DFT results

At the r2SCAN level, Pb2WO5 (space group C2/m) shows an ε_inf of 4.20, an ionic contribution to the dielectric constant of 13.8, a refractive index of 2.05, a birefringence of 0.111, a reflectance in the transparent region below the gap of 0.118 and an electronic polarizability αe of 17.4 Å³ per formula unit. According to r2SCAN+rVV10, Mg₂CdZn₂Te₅ (space group I-4m2) has a highest lattice vibrational frequency of 302 cm-1, an ωLO,max at Γ of 302 cm-1, an average phonon frequency of 135 cm-1, a ΘD from the first moment of the phonon DOS of 259 K, a widest phononic band gap of 50 cm-1 and a zero-point energy correction of 25.1 meV atom⁻¹. At the r2SCAN level, BaPt(BO₃)₂ (space group R-3) (absolute temperature 600 K) shows a κph of 3.6 W m-1 K-1, a kL (no isotope scattering) of 3.6 W m-1 K-1, a phonon thermal conductivity κph in grains of size 100 nm of 2.7 W m-1 K-1, a lattice thermal diffusivity of 1.3 mm²/s, an isochoric heat capacity per unit volume of 2.81 MJ/(m³ K) and a Cv-weighted anharmonic phonon linewidth as % of frequency of 3.0. According to r2SCAN, RuGa₃ (space group P4₂/mnm) has an rms displacement of Ru along c at 298 K of 0.060 angstrom, a square root of the mean-square displacement (MSD) of Ru along an axis normal to c at 298 K of 0.055 angstrom, an rms displacement of Ga along c at 298 K of 0.098 angstrom and a square root of the mean-square displacement (MSD) of Ga along an axis normal to c at 298 K of 0.088 angstrom. At the HSE06 + SOC level, p-type carriers in Ga₂AlN₃ (space group Imm2) shows a maximum power factor divided by relaxation time at 300 K of 26 ×10¹⁰ W/(m K² s), a maximum power factor divided by relaxation time at 600 K of 69 ×10¹⁰ W/(m K² s) and a maximum power factor divided by relaxation time at 900 K of 110 ×10¹⁰ W/(m K² s). At the HSE06 level, electrons in CaBi2O4 (space group C2/c) shows a thermopower at 900 K for a doping level of 1e+18 cm⁻³ of -684 uV/K, a thermopower at 900 K for a doping level of 1e+19 cm⁻³ of -486 uV/K, a thermopower at 900 K for a doping level of 1e+20 cm⁻³ of -291 uV/K and a thermopower at 900 K for a doping level of 1e+21 cm⁻³ of -106 uV/K. According to r2SCAN, AgHf₂TeO₈ (space group Cmmm) (absolute temperature 300 K) has an intragrain lattice thermal conductivity along a for a grain size of 100 nm of 8.9 W m-1 K-1, a phonon thermal conductivity in the b direction inside one 100 nm grain of 8.7 W m-1 K-1 and a c-axis lattice thermal conductivity of a single 100 nm grain of 8.0 W m-1 K-1. At the r2SCAN level, ZnO (space group P3m1) (absolute temperature 300 K) shows a frequency below which phonons contribute 50% of κL of 73 cm-1 and a frequency below which phonons contribute 90% of κL of 162 cm-1.